Computed values

[r²SCAN on r²SCAN+rVV10 geometries] hydroxylated monoclinic HfO2(-111), with 2.3 terminal OH and 2.3 bridging OH per nm², surface Hf atom (bonded to 6 O, and to Cl of the adsorbate; 1.5 Å below the adsorbate-free surface's top heavy atom) beside intact adsorbed SiH3Cl, coverage 0.76 per nm² (remark: partly dissociated, with a bond stretched by over 18%; at best metastable, as a reacted form is lower): initial-state Bader charge of Hf (no core hole) = 2.63 e, Hf Bader charge (core-hole state, incl. hole charge) = 2.75 e